Task: estimate the r2SCAN+rVV10 result for a Ta-on-Al substitution (TaAl) in zincblende aluminum antimonide (remark: the spin is unsure).
Answer: local magnetic moment on the Ta atom in charge state 0, within its PAW sphere 1.24 μ_B, local magnetic moment on the Ta atom in charge state -1, within its PAW sphere 1.51 μ_B and local magnetic moment on the Ta atom in charge state -2, within its PAW sphere 1.02 μ_B

Task: estimate the DFT-r2SCAN result for interstitial Ta in 4H-SiC [P63mc] (remark: the spin is unsure; a lower state may be missing).
Answer: local magnetic moment on the Ta atom in charge state +2, within its PAW sphere 0.40 μ_B and local magnetic moment on the Ta atom in charge state 0, within its PAW sphere 0.34 μ_B

Task: estimate the r2SCAN+rVV10 result for a Ta interstitial (Ta_i) in γ-indium monoselenide [R3m] (remark: the spin is unsure; a lower state may be missing).
Answer: local magnetic moment on the Ta atom in charge state +1, within its PAW sphere 1.15 μ_B